We ran PBEsol on Al3InGa2As6 in P1 and found that its energy of mixing from In2GaAs3 and Al2GaAs3 in the Imm2 structure is 2.978 meV/atom.
When AlInGaAs3 in Cc is calculated with r2SCAN+rVV10 (remark: doubtful: it includes the strain energy of another functional's geometry), the energy of mixing from In2GaAs3 and Al2GaAs3 in the Imm2 structure is 0.936 meV/atom.